First-principles data

* monoclinic hafnium dioxide, nearest-neighbor Nb$_{\mathrm{Hf}}$–C$_{\mathrm{O}}$ pair, charge +2, spin 1/2, on the O site with 3 Hf at a mean 2.08 Å, about C1 symmetry, nucleus: Nb with 6 O at 1.99 to 2.19 Å and 1 C at 2.02 Å, part of the defect, 2.02 Å from the atom with the most spin: r²SCAN on HSE06 geometries (remark: transition-metal guests' couplings missed their lab check; the orbital term is left out, and may be large; in a test radical the isotropic part was over 25% off the all-electron value) axial part (A∥ − A$_{iso}$)/2 of the niobium-93 hyperfine tensor -12.2 MHz